Calculated properties

amorphous In-Zn oxide (In:Zn = 5:1), O atom (bonded to 4 In; 3.11 Å from the defect) at an O vacancy holding one H (charge -1; as H on metal; the missing O was bonded to 3 In; nearest metals In at 1.8 Å, In at 2.1 Å, In at 2.4 Å, In at 3.4 Å and In at 3.6 Å)
functional: DFT (r2SCAN)
remark: such values missed their lab check; a learned potential made the glass; it may ionize in a larger cell; metals trap two of the electrons, and in HSE06 such forms are almost never as stable as charge +1
C_Q (e²qQ/h) of ¹⁷O: -1.81 MHz
EFG tensor asymmetry: 0.47

HfZrO4 (Pc), Al_Hf–La_Hf, polar orthorhombic phase, Hf and Zr in alternate (001) planes, charge -2, atom: O with 1 Al at 1.85 Å, 1 Zr at 2.04 Å and 1 La at 2.31 Å, 1.8 Å from the defect
functional: r2SCAN ΔSCF
remark: such values missed their lab check
O 1s core-level shift relative to the same site in the perfect crystal: -0.53 eV
O 1s BE shift referenced to the mean over O sites in the pristine host: -0.75 eV
initial-state term of ΔEB(O 1s) (defective minus perfect crystal, same site): -0.61 eV
final-state relaxation contribution to the O 1s BE shift from the perfect-lattice value at the same site: 0.08 eV

zinc-blende GaP (F-43m), N on P's site next to a vacancy of Ga, charge -2, spin 1/2, about C1 symmetry, nucleus: P with 4 Ga at 2.36 to 2.41 Å, 3.96 Å from the atom with the most spin
functional: hybrid DFT (HSE06)
Voronoi atomic spin population ρ: 0.039 electrons
PAW-sphere s spin population of the atom: 0.002 electrons
spin-up minus spin-down p occupation in the atom's PAW sphere: 0.024 electrons

amorphous Ga-Zn-O with Ga:Zn = 5:1, O atom (bonded to 3 Ga at 1.90 to 1.98 Å), defect-free, quenched sample 6
functional: LAK on r2SCAN geometries
remark: such values missed their lab check; a learned potential made the glass
C_Q (e²qQ/h) of ¹⁷O: 3.19 MHz

IM3 for H₂O attack on the Si-O bond of Si(OSiH3)2(OH)-OH (SiO2 cluster model) in aqueous solution, 3 further explicit waters, in pure water, associative path; at this point: adduct
functional: ωB97M-V/SMD//B3LYP-D4
Wiberg bond order between the central Si and the leaving O: 0.37
IAO net charge q(Si) of the central atom: 1.87 e
net atomic charge of the leaving O from IAO population analysis: -0.72 e

baddeleyite (ZrO2), Rh_Zr center, charge +1, spin 1, about C1 symmetry, nucleus: Rh with 6 O at 1.82 to 2.14 Å, part of the defect and with the most spin
functional: PBEsol on HSE06 geometries
Voronoi atomic spin population ρ: 0.998 electrons

amorphous In-Ga-Zn oxide (In:Ga:Zn = 1:4:1), O atom (bonded to 1 In and 2 Ga; 3.35 Å from the defect) at interstitial H (charge +1; as a hydroxyl; nearest metals Ga at 2.3 Å, In at 2.8 Å, Ga at 3.0 Å, Zn at 3.1 Å and Ga at 3.2 Å)
functional: DFT (r2SCAN)
remark: not checked against measurements; a learned potential made the glass; includes a lasting rearrangement of the glass; without the cell's charged background, about 0.2 eV higher per unit of positive charge; with the core hole its sign may differ
initial-state ΔBE(O 1s) vs. the O mean in the defect-free film: -0.09 eV
ΔEB(O 1s, initial state) with respect to the same site in the defect-free cell: 0.07 eV

gaseous ZnH(NiPr2), name: (diisopropylamido)hydridozinc
functional: binary-encounter-Bethe (BEB) theory on G0W0 levels//ωB97X-D3(BJ)
remark: not checked against measurements
incident electron energy at maximum ionization cross section: 77 eV

bare Ir(111) surface, ordered monolayer of the thiol C7H8S (R-SH → RS* + ½ H2, R = benzyl), 4.49 molecules per nm², 2 per cell
functional: BEEF-vdW on rev-vdW-DF2 geometries
remark: not checked against measurements
bare-substrate work function: 5.72 eV

amorphous In-Zn-O with In:Zn = 2:1, Zn atom (neighbours O at 1.90, 1.90 and 1.96 Å; nearest metal Zn at 2.95 Å; 2.38 Å from the defect) at an O vacancy (charge +2; the missing O was bonded to 2 In and 1 Zn; nearest metals In at 2.1 Å, Zn at 2.4 Å, In at 3.0 Å, Zn at 3.0 Å and In at 3.2 Å)
functional: DFT (r2SCAN)
remark: not checked against measurements; a learned potential made the glass; includes a lasting rearrangement of the glass; without the cell's charged background, about 0.2 eV higher per unit of positive charge; with the core hole its sign may differ
initial-state ΔBE(Zn 1s) vs. the Zn mean in the defect-free film: 0.73 eV
ΔEB(Zn 1s, initial state) with respect to the same site in the defect-free cell: 0.82 eV

ZrSiO4 (I41/amd), V_Si center, net spin 0 μB at charge -2 and 1 μB at charge -3, in a metastable form at charge -3
functional: DFT (r2SCAN)
remark: one charge is never the lowest (negative U); such energies were too low in their lab check
E_opt (vertical), electron photoionization to the conduction band from charge -3: 1.32 eV
vertical emission energy for radiative hole capture at charge state -3: 3.91 eV

amorphous Ga-Zn-O with Ga:Zn = 1:5, O atom (bonded to 4 Zn; 3.91 Å from the defect) at interstitial H (charge +1; as a hydroxyl; nearest metals Zn at 2.4 Å, Ga at 2.5 Å, Zn at 2.6 Å, Zn at 2.6 Å and Zn at 2.8 Å)
functional: HSE06 on r2SCAN geometries
remark: such values missed their lab check; a learned potential made the glass; includes a lasting rearrangement of the glass; the sign means little, as η is near 1
C_Q (e²qQ/h) of ¹⁷O: -2.42 MHz

near-interface O interstitial at Al2O3 on GaN(0001), 5.4 Å into the GaN from interface 2, the N face, (000-1), of GaN against Al2O3, bonded to 4 Ga at charge +2, bonded to 2 Ga + 1 N at charge 0
functional: HISS
remark: one site in one model; includes a wider rearrangement of the stack; the defect moves or rebonds away from this site; the same calculation in HSE06 missed its lab check
(+2/+1) charge transition level above the VBM of GaN: 1.75 eV
(+1/0) charge transition level above the VBM of GaN: 2.10 eV

diamond (Fd-3m) with B on 3.12% of the C sites (5.5×10²¹ cm⁻³), periodic array of neutral dopants, at the undoped r2SCAN lattice, no spin-orbit coupling
functional: TASK on r2SCAN geometries
remark: not checked against measurements
valence band maximum minus Fermi energy for the pristine crystal with an equal number of holes in the rigid-band picture: 0.920 eV
g(EF) of the undoped host in the rigid-band model at equal hole concentration: 9.8e+21 per eV per cm³

Si(100)-(2×1) with coadsorbed OH and H (one pair per dimer, all OH along one edge of the dimer row), band of the symmetric C-H stretch of CH3 bonded to Si (3 modes per cell) at the reacting site after the step O-H* + SiMe3(NMe2) → O-SiMe3* + HNMe2, 1.2 nm² cell
functional: r2SCAN+rVV10
remark: not checked against measurements; the product may have lower forms
infrared intensity per cell for polarization perpendicular to the surface: 2.7 km/mol

beta-Si3N4 (P63/m), B on Si's site next to Ti on Si's site, charge -1, atom: Ti with 5 N at 1.85 to 2.77 Å, part of the defect
functional: DFT (r2SCAN)
Ti Bader charge q (ground state): 2.04 e

individual In atom on the (110) surface of Cu
functional: r2SCAN+rVV10
energy change for site exchange with a surface atom: 0.172 eV

OsSi (Pm-3m), substrate-free layer, 1.25 nm thick, parallel to the (110) plane, 6 atomic layers, 300 K, current along [001]
functional: DFT (r2SCAN)
remark: not checked against measurements
ballistic conductance per unit width: 11.2 G₀/nm
Sharvin conductance per unit area: 0.695 ×10¹⁵ S/m²
ballistic conductance per unit area relative to bulk: 1.60
conductivity ratio σ/σ_bulk assuming equal, constant relaxation times: 0.990

additional indium atom in the amorphous Ta3N5 matrix, mean over cells' lowest sites
functional: PBEsol on r2SCAN geometries
remark: not checked against measurements; a learned potential made the glass; charge or spin leaves the guest in some cells; a charge between them is left out, as it didn't stay on the guest
E(3+/1+) - E_VBM: 1.05 eV

α-Al2O3, W_i center, net spin 2 μB at charge +2 and 1 μB at charge +1
functional: hybrid DFT (HSE06)
E(2+/1+) - E_VBM: 5.45 eV
E_CBM - E(2+/1+): 2.66 eV

MgZn3Se4 (P-43m), C on Zn's site, an ordered alloy
functional: r2SCAN with HSE06 band edges
ZPL energy for hole capture by the 0 charge state: 1.38 eV
Franck–Condon relaxation energy on hole trapping by the 0 charge state: 0.56 eV
mean energy of the phonons coupled to hole capture by a centre of charge 0: 19 meV
lower-bound Huang-Rhys factor for capture of a hole by the defect with charge 0: 30.1
classical barrier ΔEb for non-radiative hole capture in the 0 charge state: 0.29 eV
luminescence band width at 300 K for capture of a hole by the defect with charge 0: 0.41 eV

amorphous mixed oxide of indium, gallium and zinc in the atomic proportions 10:1:1, O atom (bonded to 4 In; 3.29 Å from the defect) at an O vacancy with one H 3.6 Å away (charge -1; as H on metal; the missing O was bonded to 3 In and 1 Zn; the metals nearest to the vacant site are In at 1.7 Å, In at 2.0 Å, In at 2.3 Å, In at 3.5 Å and In at 3.9 Å)
functional: DFT (r2SCAN)
remark: not checked against measurements; a learned potential made the glass; it may ionize in a larger cell; metals trap two of the electrons, and in HSE06 such forms are almost never as stable as charge +1; without the cell's charged background, about 0.2 eV higher per unit of positive charge; with the core hole its sign may differ
initial-state ΔBE(O 1s) vs. the O mean in the defect-free film: -0.12 eV
ΔEB(O 1s, initial state) with respect to the same site in the defect-free cell: -0.10 eV

Q³ α-cristobalite SiO2(101) surface (4.9 SiOH nm⁻²), band of the Hf-N stretch of NH bonded to C and Hf (one mode per cell) at the reacting site after the step O-HfCl3* + MeNH2 → O-HfCl2(NHMe)* + HCl (earlier: HfCl4 binds at O-H and loses Cl as HCl), 1.6 nm² cell
functional: r2SCAN+rVV10
remark: not checked against measurements; the product may have lower forms; less sure, as it couples to atoms that were held
infrared intensity per cell for polarization perpendicular to the surface: 1.1 km/mol

gas-phase ligand exchange between Rh(CH2CHCH2)(CO)2 and SiCl(CH3)3 to form RhCl(CO)2 and Si(CH2CHCH2)(CH3)3
functional: ωB97X-D3(BJ)
singlet TS entropy with respect to the isolated reactants (step 1 of 2, 298 K, 1 bar): -188.5 J/(mol K)
zero-point energy contribution to the transition-state enthalpy relative to the separated reactants (singlet pathway, step 1 of 2): 4.5 kJ mol⁻¹

amorphous Ga-Zn-O with Ga:Zn = 1:1, O atom (of those within 4 Å) whose 1s level changes most at an O vacancy holding one H (charge -1; with two electrons trapped on metals)
functional: DFT (r2SCAN)
remark: such values missed their lab check; a learned potential made the glass; some sites may ionize in a larger cell; some sites aren't minima in HSE06; some sites include a lasting rearrangement of the glass
mean absolute ¹⁷O NQCC (C_Q) of 27 oxygen sites: 4.54 MHz
minimum magnitude of the ¹⁷O quadrupolar coupling constant C_Q over 27 sites: 1.74 MHz
maximum magnitude of the ¹⁷O quadrupolar coupling constant C_Q over 27 sites: 6.35 MHz
variability (1 SD) in the magnitude of the ¹⁷O QCC (C_Q) across 27 sites: 1.30 MHz
average magnitude of C_Q = e²qQ/h for ¹⁷O over the 11 sites with a bonding environment of 2 Ga and 1 Zn: 5.23 MHz
average magnitude of C_Q = e²qQ/h for ¹⁷O over the 3 sites with a bonding environment of 2 Ga and 2 Zn: 2.83 MHz

product complex of the gas-phase abstraction SiH(N(CH3)2)3 + O → Si(N(CH3)2)3 + OH, triplet
functional: PW6B95-D3(BJ)//ωB97X-D3(BJ)
remark: not checked against measurements
ΔH(298 K) relative to separated reactants: -59.4 kJ mol⁻¹

MgZnO2 (Pmc21), Ca_Zn center, an ordered alloy
functional: DFT (r2SCAN)
remark: this charge state isn't settled
dNN(Ca–O) at q = 0: 2.19 angstrom
off-center distance of the Ca dopant, charge state 0: 0.09 angstrom

zinc-blende AlP (F-43m), interstitial Mg, charge +2, no free-carrier scattering, 1e20 defects/cm³
functional: HSE06 (partly with r2SCAN force constants) + T-matrix and Boltzmann transport
remark: the same calculation in r2SCAN missed its lab check on dopants that give free carriers; the defect's scattering is probably a little low
lattice thermal conductivity κL at 300 K with the defect modeled as a massless force-constant perturbation: 67.6 W/m·K

clean W(100) surface, one impact of a neutral 8 eV He atom, incident along the normal, on a line that passes 1.87 Å from W at the top and 0.60 Å from W 1.5 Å below the top, slab at 0 K, depths below the host's highest atom, negative above it
functional: r2SCAN molecular dynamics
remark: one trajectory, not a mean
projectile depth in the 0.7 fs snapshot: -2.97 angstrom
projectile depth in the 4 fs snapshot: -2.32 angstrom
projectile depth in the 7.4 fs snapshot: -1.67 angstrom
projectile depth in the 10.9 fs snapshot: -1.03 angstrom
projectile depth in the 14.8 fs snapshot: -0.39 angstrom
projectile depth in the 20.7 fs snapshot: 0.33 angstrom

reaction Co(EtCp)2* → Co(EtCp)* + (EtCp)* on Si-terminated CoSi2(111) precovered with 4.7 I per nm², 1.49 nm² cell
functional: rev-vdW-DF2
remark: this method missed its lab check on clean surfaces' barriers; includes a transfer of charge that depends on the cell, and is probably overstated; DFT didn't follow the whole path
ETS − EIS, with the adsorbed reactant as initial state: 2.44 eV

formation of trigonal-bipyramidal [InBr2(H2O)3]⁺(aq) from octahedral [InBr2(H2O)4]⁺(aq) (both singlets), balanced by liquid water
functional: ωB97M-V/SMD//B3LYP-D4 with no outer waters
remark: not checked against measurements
change in standard Gibbs free energy at 25 °C: 18.0 kJ mol⁻¹

V_Ga near the a-HfO2/a-InGaZnO4 interface, 1.0 Å into the amorphous InGaZnO4 from interface 1
functional: DFT (r2SCAN)
remark: one site in one model; a metastable level in HSE06; the glass itself may hold the carrier; includes a wider rearrangement of the stack; an unsure charge correction; the same calculation in HSE06 missed its lab check
+3/+2 CTL referenced to the VBM of amorphous InGaZnO4: 0.58 eV